Relaxed structures from a DFT study of randomly placed W atoms on Rh sites in Rh (Fm-3m); 5.8 per 100 lattice sites

They can include metastable forms, forms that only their symmetry keeps from distorting, and reference structures, such as a clean host or a free molecule. Many lattices were held, and may come from another functional. Learned potentials proposed many of the starting structures, and made any amorphous part.

A periodic cell (196 Rh and 12 W atoms), relaxed in PBEsol with the lattice free:
208
Lattice="3.7906 -9.462 9.4716 3.7799 -7.5695 -11.3616 13.2556 5.6795 0.0069" pbc="T T T"
Rh 5.644 -7.568 -9.478
Rh 7.574 -5.667 -9.462
Rh 13.241 -3.775 -9.47
Rh 17.034 -3.791 -9.457
Rh 15.134 -1.906 -9.471
Rh 11.368 -5.677 -9.444
Rh 9.418 -3.722 -9.432
Rh 5.674 -9.444 -7.559
Rh 9.469 -9.45 -7.59
Rh 7.564 -7.553 -7.565
Rh 11.361 -7.594 -7.557
Rh 5.68 -5.659 -7.605
Rh 9.464 -5.681 -7.575
Rh 17.041 -5.675 -7.575
Rh 11.351 -3.777 -7.576
Rh 15.123 -3.81 -7.599
Rh 13.254 -1.891 -7.567
Rh 15.145 -0.005 -7.558
Rh 3.779 -7.591 -7.55
Rh 13.265 -5.716 -7.55
W 7.519 -3.867 -7.52
Rh 9.466 -11.352 -5.677
Rh 5.668 -11.35 -5.675
Rh 7.574 -9.455 -5.681
Rh 11.361 -9.501 -5.683
Rh 5.669 -7.588 -5.658
Rh 13.257 -7.575 -5.671
W 9.458 -7.547 -5.664
Rh 17.059 -7.537 -5.683
Rh 3.78 -5.679 -5.659
Rh 7.57 -5.702 -5.681
Rh 11.348 -5.686 -5.688
Rh 15.149 -5.678 -5.665
Rh 5.663 -3.757 -5.68
Rh 9.455 -3.781 -5.71
Rh 13.272 -3.775 -5.675
Rh 17.053 -3.785 -5.663
Rh 7.587 -1.905 -5.716
Rh 11.371 -1.911 -5.683
Rh 15.14 -1.876 -5.665
Rh 13.261 0.006 -5.665
Rh 1.913 -3.793 -5.645
Rh 9.479 -13.263 -3.787
Rh 15.166 -11.368 -3.807
Rh 7.526 -11.336 -3.792
Rh 11.371 -11.349 -3.786
W 5.679 -9.483 -3.774
Rh 9.461 -9.453 -3.804
Rh 13.253 -9.465 -3.789
Rh 17.034 -9.47 -3.761
Rh 3.783 -7.568 -3.785
Rh 7.569 -7.589 -3.77
Rh 15.131 -7.587 -3.78
Rh 18.942 -7.579 -3.796
Rh 11.335 -7.549 -3.824
Rh 5.694 -5.671 -3.8
Rh 9.471 -5.687 -3.778
Rh 13.252 -5.674 -3.783
Rh 17.052 -5.667 -3.773
Rh 3.76 -3.795 -3.759
Rh 7.569 -3.768 -3.772
Rh 11.361 -3.804 -3.762
Rh 15.143 -3.789 -3.804
Rh 5.687 -1.87 -3.756
Rh 9.459 -1.896 -3.773
Rh 13.279 -1.878 -3.761
Rh 7.575 0.011 -3.758
Rh 11.348 -0.003 -3.801
W 15.134 0.018 -3.781
Rh 13.265 1.882 -3.781
Rh 9.459 -15.135 -1.888
Rh 7.566 -13.235 -1.907
Rh 11.362 -13.245 -1.882
Rh 15.166 -13.234 -1.889
Rh 9.442 -11.367 -1.857
Rh 13.24 -11.359 -1.877
W 17.084 -11.364 -1.88
Rh 5.679 -11.349 -1.898
Rh 7.562 -9.461 -1.901
Rh 11.36 -9.454 -1.888
Rh 15.146 -9.461 -1.884
Rh 18.92 -9.465 -1.88
Rh 5.657 -7.575 -1.888
Rh 9.47 -7.572 -1.887
Rh 17.027 -7.574 -1.875
Rh 13.272 -7.531 -1.85
Rh 3.745 -5.697 -1.892
Rh 7.561 -5.677 -1.896
Rh 11.375 -5.694 -1.889
Rh 15.154 -5.674 -1.876
Rh 1.89 -3.811 -1.893
Rh 5.686 -3.778 -1.893
Rh 9.455 -3.753 -1.878
Rh 13.256 -3.784 -1.886
Rh 17.045 -3.78 -1.891
Rh 3.781 -1.896 -1.887
W 7.576 -1.893 -1.892
Rh 11.368 -1.884 -1.897
Rh 15.146 -1.876 -1.88
Rh 5.687 0.007 -1.89
Rh 9.47 -0.005 -1.896
Rh 13.269 -0.001 -1.884
Rh 11.385 1.915 -1.893
Rh 13.257 3.787 -1.891
W 11.306 -11.318 -0.085
Rh 7.549 -15.157 0.008
Rh 9.494 -13.232 0.012
Rh 7.566 -11.35 0.009
Rh 15.144 -11.355 -0.003
Rh 5.707 -9.457 0
Rh 9.492 -9.459 0.027
Rh 13.251 -9.485 0
Rh 17.038 -9.454 0.013
Rh 3.777 -7.567 0.002
Rh 7.551 -7.554 -0.022
Rh 11.357 -7.56 0.016
Rh 18.946 -7.584 0.029
W 15.168 -7.544 -0.003
Rh 5.691 -5.659 0.025
Rh 9.461 -5.68 -0.001
Rh 13.264 -5.684 0.018
Rh 17.036 -5.688 0.009
Rh 3.76 -3.797 -0.017
Rh 7.574 -3.77 -0.011
Rh 11.345 -3.785 -0.011
Rh 15.133 -3.799 0.039
Rh 1.894 -1.874 0.015
Rh 5.705 -1.874 -0.012
Rh 9.464 -1.888 0
Rh 13.256 -1.882 0.006
Rh 3.784 -0.022 -0.01
Rh 7.578 0.018 -0.03
Rh 11.344 0.002 0.023
W 15.144 0.005 0.008
Rh 5.663 1.86 0.023
Rh 9.468 1.897 -0.003
Rh 13.284 1.868 0.004
Rh 11.347 3.807 0.004
Rh 7.567 -13.255 1.9
Rh 9.496 -11.367 1.895
Rh 5.694 -11.333 1.875
Rh 11.38 -9.498 1.892
Rh 7.564 -9.433 1.896
Rh 15.139 -9.442 1.876
Rh 5.676 -7.568 1.902
Rh 9.457 -7.564 1.892
Rh 13.262 -7.568 1.887
Rh 17.059 -7.539 1.912
Rh 3.781 -5.681 1.874
Rh 7.575 -5.687 1.933
Rh 11.356 -5.672 1.901
Rh 15.152 -5.698 1.898
Rh 1.902 -3.79 1.887
Rh 5.684 -3.796 1.887
Rh 9.456 -3.782 1.906
Rh 13.266 -3.787 1.892
Rh 17.041 -3.785 1.899
Rh 3.769 -1.883 1.914
Rh 7.582 -1.893 1.909
Rh 11.375 -1.895 1.919
Rh 15.145 -1.886 1.879
Rh 5.685 0.001 1.891
Rh 9.484 0.011 1.873
Rh 13.267 -0.001 1.89
Rh 11.365 1.89 1.888
W 13.332 -11.316 1.965
W 7.511 -3.784 3.722
Rh 7.553 -11.344 3.789
Rh 5.68 -9.458 3.776
Rh 9.479 -9.462 3.79
Rh 13.253 -9.466 3.784
Rh 3.765 -7.587 3.779
Rh 7.584 -7.569 3.803
Rh 11.36 -7.552 3.8
Rh 15.152 -7.565 3.799
Rh 5.697 -5.673 3.819
Rh 13.256 -5.683 3.797
Rh 17.043 -5.678 3.798
Rh 9.453 -5.628 3.806
Rh 3.785 -3.788 3.788
Rh 11.359 -3.783 3.797
Rh 15.143 -3.784 3.826
Rh 9.459 -1.94 3.81
Rh 13.249 -1.881 3.796
Rh 11.363 0.013 3.815
Rh 15.159 -0.013 3.771
Rh 5.686 -11.332 5.669
Rh 7.58 -9.456 5.678
Rh 5.666 -7.587 5.68
Rh 9.473 -7.57 5.682
Rh 13.28 -7.583 5.691
Rh 3.789 -5.68 5.678
Rh 11.355 -5.675 5.684
Rh 15.137 -5.653 5.696
Rh 7.587 -5.628 5.677
W 9.517 -3.8 5.738
Rh 13.259 -3.779 5.679
Rh 17.058 -3.788 5.671
Rh 11.36 -1.903 5.692
Rh 15.144 -1.888 5.682
Rh 5.676 -9.473 7.574
Rh 3.794 -7.563 7.578
Rh 7.561 -7.587 7.569
Rh 11.366 -7.553 7.582
Rh 9.466 -5.679 7.575
Rh 13.264 -5.666 7.599
Rh 15.14 -3.772 7.6
Rh 3.793 -9.459 9.468

A periodic cell (196 Rh and 12 W atoms), relaxed in PBEsol with the lattice free:
208
Lattice="3.7863 -7.5675 -11.3542 -11.3641 3.7848 -7.5719 7.5768 11.356 -3.7865" pbc="T T T"
Rh -1.901 3.803 -20.814
Rh -0.002 5.646 -20.789
Rh -5.688 -1.874 -18.968
W -3.843 3.786 -18.981
Rh -3.77 -0.017 -18.923
Rh -1.906 1.941 -18.914
Rh -0.005 3.791 -18.908
Rh -1.897 5.639 -18.898
Rh 1.898 5.682 -18.928
Rh 0.02 7.599 -18.915
W 0.006 9.454 -17.052
Rh -5.68 -3.8 -17.023
Rh -7.572 -1.892 -17.037
Rh -3.757 -1.862 -17.027
Rh -5.697 -0.013 -17.022
Rh -1.867 0.007 -17.02
Rh -3.775 1.93 -17.039
Rh -0.007 1.903 -17.037
Rh 3.766 1.914 -17.02
Rh 5.689 3.743 -17.026
W -1.838 3.789 -16.976
Rh 1.902 3.804 -17.031
Rh -3.789 5.627 -17.047
Rh -0.006 5.677 -17.034
Rh 3.791 5.675 -17.038
Rh -1.886 7.583 -17.034
Rh 1.91 7.604 -17.029
Rh -1.881 11.342 -17.036
Rh 3.794 0.015 -15.161
Rh -1.891 1.897 -15.153
Rh 7.556 3.736 -15.156
Rh 3.798 3.804 -15.156
Rh -1.893 5.681 -15.155
Rh 0.002 7.587 -15.152
Rh -1.877 9.465 -15.155
Rh -3.792 -3.785 -15.144
W 0.004 -3.781 -15.139
Rh -5.682 -1.891 -15.14
Rh -1.883 -1.903 -15.139
Rh 1.868 -1.918 -15.131
Rh -7.576 -0.024 -15.122
Rh -3.805 0.01 -15.136
Rh -0.01 0.005 -15.148
Rh -5.678 1.9 -15.139
Rh 1.887 1.892 -15.134
W 5.608 1.892 -15.083
Rh -3.761 3.788 -15.131
Rh 0 3.794 -15.144
Rh -5.675 5.682 -15.147
Rh 1.872 5.705 -15.136
Rh 5.683 5.679 -15.148
Rh -3.779 7.58 -15.139
Rh 3.767 7.573 -15.12
Rh 1.878 9.472 -15.148
Rh -0.014 -5.672 -13.262
Rh -1.895 -3.79 -13.263
Rh -0.015 -1.889 -13.252
Rh -7.589 1.905 -13.25
Rh -3.757 1.9 -13.267
Rh 5.678 3.778 -13.259
Rh 9.471 3.794 -13.261
Rh -3.77 5.667 -13.251
Rh 3.784 5.677 -13.25
Rh -5.652 7.596 -13.269
Rh 5.679 7.572 -13.252
Rh 1.888 -3.798 -13.246
Rh -3.784 -1.89 -13.244
Rh 3.768 -1.892 -13.231
Rh -5.673 -0.022 -13.24
Rh -1.896 -0.019 -13.223
Rh 1.878 0.014 -13.232
Rh 5.677 -0.014 -13.236
Rh 0.004 1.896 -13.241
Rh 3.773 1.887 -13.241
Rh 7.574 1.913 -13.224
Rh -5.692 3.79 -13.233
Rh -1.89 3.785 -13.245
Rh 1.909 3.789 -13.231
Rh -0.008 5.669 -13.232
Rh 7.528 5.683 -13.239
Rh -1.893 7.593 -13.236
Rh 1.892 7.577 -13.247
Rh -3.788 9.438 -13.235
Rh 3.813 9.449 -13.229
Rh 0.004 9.462 -13.245
Rh -1.888 11.355 -13.241
Rh 3.787 -7.559 -11.357
Rh 1.907 -5.666 -11.353
Rh -0.019 -3.807 -11.354
Rh 3.798 -3.816 -11.381
Rh -1.895 -1.9 -11.351
Rh 1.901 -1.883 -11.352
Rh -7.582 0.005 -11.356
Rh -3.792 -0.004 -11.353
Rh -9.471 1.894 -11.361
Rh -1.898 1.894 -11.355
Rh 5.678 1.877 -11.36
Rh -7.577 3.787 -11.36
Rh -3.791 3.785 -11.361
Rh -0.024 3.803 -11.361
Rh 7.595 3.802 -11.353
Rh -5.684 5.678 -11.359
Rh -1.901 5.686 -11.361
Rh 1.889 5.68 -11.358
Rh 9.482 5.67 -11.353
Rh -3.795 7.568 -11.351
Rh 0.01 7.57 -11.365
Rh 7.582 7.573 -11.365
Rh -5.682 9.454 -11.363
Rh -1.888 9.463 -11.358
Rh 1.89 9.467 -11.353
Rh -3.775 11.352 -11.372
Rh 0.003 11.372 -11.369
Rh -1.885 13.253 -11.373
Rh 5.674 -1.917 -11.326
Rh -0.006 0.016 -11.33
W 3.778 -0.006 -11.324
Rh -5.693 1.89 -11.349
Rh 1.888 1.887 -11.332
Rh 3.768 3.806 -11.348
Rh 5.683 5.686 -11.332
Rh 3.784 7.571 -11.35
Rh 1.881 -3.803 -9.47
Rh 0.009 -1.895 -9.469
Rh 3.786 -1.855 -9.464
Rh -5.706 0.015 -9.466
Rh -1.913 0.002 -9.482
Rh 1.899 0.002 -9.473
Rh 5.696 0.014 -9.495
W -7.55 1.894 -9.452
Rh -3.788 1.884 -9.461
Rh -0.005 1.901 -9.459
Rh 3.788 1.876 -9.485
Rh -9.472 3.784 -9.474
Rh -5.663 3.757 -9.454
Rh -1.9 3.786 -9.458
Rh 1.887 3.808 -9.476
Rh 5.675 3.794 -9.462
Rh -7.585 5.681 -9.459
Rh -3.778 5.694 -9.457
Rh -0.021 5.69 -9.482
Rh 3.789 5.656 -9.481
Rh 7.593 5.681 -9.473
Rh -5.674 7.556 -9.48
Rh -1.899 7.573 -9.469
Rh 1.901 7.565 -9.459
Rh 5.672 7.554 -9.465
Rh -0.013 9.433 -9.463
Rh -3.78 9.478 -9.451
Rh 3.792 9.488 -9.487
Rh -1.874 11.356 -9.49
Rh 1.891 11.359 -9.461
Rh 0.004 13.254 -9.468
Rh -7.564 9.437 -9.444
Rh -1.895 -1.892 -7.571
Rh 1.895 -1.88 -7.558
Rh -3.792 -0.013 -7.587
Rh -5.693 1.893 -7.58
Rh -1.894 1.894 -7.574
Rh 1.887 1.892 -7.557
Rh -7.591 3.774 -7.607
Rh -3.791 3.792 -7.579
Rh 0.015 3.787 -7.591
Rh -5.682 5.678 -7.57
Rh -1.89 5.68 -7.573
Rh 1.902 5.671 -7.565
Rh 5.682 5.683 -7.562
Rh -3.773 7.58 -7.586
Rh 0.002 7.573 -7.569
Rh 3.786 7.56 -7.55
Rh 7.577 7.575 -7.57
Rh -1.909 9.465 -7.589
Rh 1.909 9.471 -7.578
Rh 5.677 9.462 -7.569
Rh -0.016 11.331 -7.583
Rh 3.792 11.344 -7.566
Rh -0.008 0.008 -7.541
Rh 3.772 0.005 -7.537
Rh 3.79 3.812 -7.544
Rh -0.007 -1.889 -5.719
Rh -1.9 0.006 -5.681
W 1.893 -0.012 -5.71
Rh -3.781 1.924 -5.688
Rh -0.003 1.872 -5.67
Rh 3.786 1.896 -5.705
Rh -5.677 3.79 -5.672
Rh -1.927 3.8 -5.687
Rh 1.887 3.81 -5.679
Rh -3.791 5.665 -5.67
Rh -0.022 5.673 -5.688
W 3.784 5.682 -5.682
Rh -1.879 7.551 -5.677
Rh 1.914 7.628 -5.69
Rh 5.666 7.564 -5.672
W 3.819 9.445 -5.727
Rh 7.594 9.474 -5.683
Rh 5.675 11.365 -5.667
Rh 0.016 -0.012 -3.791
Rh -5.67 1.912 -3.809
Rh -1.895 1.894 -3.792
Rh 1.892 1.902 -3.763
Rh 0.018 3.763 -3.751
Rh 3.784 3.773 -3.813
Rh 1.886 5.675 -3.801
Rh 3.795 7.608 -3.815
Rh 5.684 9.464 -3.793
W -0.06 1.868 -1.895
W 1.95 3.851 -1.893

A periodic cell (196 Rh and 12 W atoms), relaxed in PBEsol with the lattice free:
208
Lattice="0.0032 7.5657 11.3589 0.0012 -11.3519 7.5747 15.1502 0.0009 0.0036" pbc="T T T"
Rh 11.38 -0.012 0.012
Rh 0.009 -1.886 1.893
Rh 3.827 -1.887 1.894
Rh 7.571 -1.874 1.888
W 11.334 -1.89 1.895
Rh 1.895 0.008 1.898
Rh 5.682 0.003 1.891
Rh 9.47 -0.006 1.898
Rh 13.267 -0.023 1.898
Rh 1.902 -5.673 3.787
Rh 5.683 -5.671 3.788
Rh 13.254 -5.661 3.797
Rh 3.794 -3.771 3.766
Rh 7.583 -3.766 3.75
Rh 11.371 -3.753 3.802
Rh 15.135 -3.773 3.785
Rh 1.884 -1.89 3.796
Rh 5.687 -1.896 3.79
Rh 9.483 -1.887 3.779
Rh 13.258 -1.888 3.782
Rh 0.005 -0.017 3.795
Rh 3.801 -0.013 3.789
Rh 7.573 -0.007 3.807
Rh 11.35 -0.026 3.782
Rh 1.898 1.904 3.787
Rh 5.686 1.9 3.784
Rh 9.47 1.892 3.784
Rh 13.253 1.901 3.784
Rh 9.461 -3.791 5.646
Rh 1.918 -7.568 5.692
Rh 5.676 -7.568 5.706
Rh 9.442 -7.571 5.677
Rh 13.273 -7.569 5.665
Rh 0.001 -5.685 5.668
Rh 3.813 -5.687 5.687
Rh 7.573 -5.676 5.689
Rh 11.329 -5.707 5.678
Rh 1.895 -3.794 5.66
Rh 5.67 -3.785 5.696
Rh 13.273 -3.767 5.685
W 0.014 -1.87 5.67
Rh 3.791 -1.91 5.694
Rh 7.55 -1.901 5.696
Rh 11.364 -1.896 5.697
Rh 1.893 -0.018 5.682
Rh 5.676 0 5.652
Rh 9.475 -0.023 5.694
Rh 13.262 -0.01 5.652
Rh 0.002 1.875 5.661
Rh 3.799 1.902 5.686
Rh 7.58 1.886 5.674
Rh 11.351 1.928 5.703
Rh 5.669 3.77 5.699
Rh 13.281 3.776 5.699
W 7.531 -7.579 7.526
Rh 13.259 -9.463 7.58
Rh 1.906 -9.446 7.575
Rh 5.681 -9.444 7.577
Rh 9.448 -9.421 7.588
W 3.796 -7.574 7.565
Rh 11.345 -7.572 7.578
Rh 15.135 -7.569 7.576
Rh 1.91 -5.672 7.565
Rh 5.667 -5.682 7.577
Rh 9.448 -5.717 7.59
Rh 13.266 -5.675 7.577
W 3.774 -3.775 7.57
Rh 7.6 -3.772 7.58
Rh 11.375 -3.793 7.554
Rh 15.145 -3.767 7.576
Rh 1.9 -1.903 7.57
Rh 5.67 -1.915 7.578
Rh 9.47 -1.901 7.588
Rh 13.265 -1.887 7.562
Rh 0.004 -0.007 7.575
Rh 3.783 0 7.58
Rh 7.593 0.011 7.584
Rh 11.36 -0.01 7.57
Rh 1.896 1.874 7.59
Rh 5.686 1.881 7.576
Rh 9.466 1.885 7.583
Rh 13.254 1.888 7.584
Rh 0.006 3.778 7.587
Rh 3.804 3.777 7.596
Rh 7.575 3.776 7.574
Rh 11.343 3.789 7.583
Rh 5.671 -7.563 9.448
Rh 3.782 -5.679 9.447
W 15.141 -5.613 9.432
W 9.418 -0.001 9.416
W 0.013 5.667 9.445
Rh 7.555 5.679 9.445
Rh 3.796 -9.465 9.457
Rh 11.347 -9.472 9.463
Rh 0.011 -9.415 9.473
Rh 7.574 -9.395 9.459
Rh 1.872 -7.559 9.474
W 9.54 -7.572 9.53
Rh 13.303 -7.55 9.478
Rh 7.583 -5.713 9.462
Rh 11.357 -5.669 9.461
Rh 1.902 -3.787 9.47
Rh 5.654 -3.81 9.456
Rh 9.472 -3.789 9.47
Rh 13.273 -3.799 9.476
Rh 0.01 -1.877 9.475
Rh 3.823 -1.877 9.475
Rh 7.578 -1.902 9.472
Rh 11.326 -1.84 9.497
W 1.897 0.002 9.47
Rh 5.69 -0.003 9.471
Rh 13.25 -0.003 9.479
Rh 11.342 1.815 9.469
Rh 0.007 1.894 9.485
Rh 3.801 1.854 9.468
Rh 7.583 1.889 9.48
Rh 1.892 3.795 9.457
Rh 5.679 3.813 9.466
Rh 9.472 3.785 9.476
Rh 13.261 3.815 9.47
Rh 3.794 5.676 9.467
Rh 11.362 5.667 9.464
Rh 9.48 -5.669 11.348
Rh 0.021 -0.003 11.348
Rh 7.582 -0.007 11.348
Rh 1.897 1.885 11.349
Rh 15.142 7.527 11.336
Rh 3.779 -7.57 11.397
Rh 7.603 -7.564 11.375
Rh 11.365 -7.569 11.353
W 15.134 -7.631 11.429
Rh 1.854 -5.688 11.351
Rh 5.682 -5.681 11.357
Rh 13.298 -5.689 11.365
Rh 0.009 -3.808 11.367
Rh 3.799 -3.759 11.383
Rh 7.583 -3.789 11.39
Rh 11.351 -3.772 11.362
Rh 1.897 -1.883 11.35
Rh 5.692 -1.891 11.369
Rh 9.483 -1.854 11.354
Rh 13.246 -1.891 11.359
Rh 3.786 0.012 11.367
W 11.423 0.009 11.432
Rh 5.687 1.896 11.359
Rh 9.484 1.856 11.351
Rh 13.249 1.895 11.358
Rh 0.021 3.815 11.359
Rh 3.787 3.781 11.357
Rh 7.57 3.798 11.355
Rh 11.363 3.799 11.37
Rh 1.889 5.675 11.351
Rh 5.688 5.687 11.36
Rh 9.489 5.678 11.377
Rh 13.256 5.67 11.367
Rh 3.769 7.545 11.36
Rh 7.599 7.552 11.36
Rh 1.893 -7.554 13.233
Rh 9.469 -7.548 13.249
Rh 3.825 -5.676 13.248
Rh 5.691 -3.779 13.246
Rh 11.366 -1.899 13.249
Rh 11.367 1.896 13.245
Rh 5.694 3.773 13.246
Rh 7.574 -5.682 13.255
Rh 11.348 -5.671 13.255
Rh 15.147 -5.682 13.256
Rh 1.893 -3.809 13.268
Rh 9.471 -3.774 13.293
Rh 13.264 -3.782 13.252
Rh 0.004 -1.867 13.254
Rh 3.785 -1.897 13.253
Rh 7.583 -1.883 13.257
Rh 1.894 -0.004 13.259
Rh 5.688 0 13.292
Rh 9.486 0.005 13.251
Rh 13.237 0.003 13.269
Rh 0.017 1.854 13.251
Rh 3.789 1.899 13.257
Rh 7.566 1.873 13.251
Rh 1.896 3.804 13.269
Rh 9.484 3.806 13.264
Rh 13.25 3.792 13.252
Rh 5.681 -5.672 15.14
Rh 3.791 -3.803 15.132
Rh 7.571 -3.793 15.135
Rh 1.903 -1.903 15.147
Rh 0.009 -0.003 15.15
Rh 3.779 -0.017 15.108
Rh 7.578 -0.002 15.143
Rh 11.376 0.006 15.139
Rh 9.467 1.895 15.139
Rh 1.88 -5.682 15.157
Rh 9.47 -5.679 15.15
Rh 13.27 -5.677 15.16
Rh 11.372 -3.802 15.169
Rh 15.152 -3.777 15.177
Rh 5.683 -1.9 15.15
Rh 9.471 -1.896 15.153
Rh 13.257 -1.902 15.151
Rh 1.9 -3.797 17.039
Rh 5.678 -3.78 17.043
Rh 9.472 -3.803 17.035
Rh 13.262 -3.796 17.047
Rh 0.007 -1.907 17.031
Rh 3.803 -1.87 17.048
Rh 11.35 -1.86 17.027
Rh 7.578 -1.895 17.052
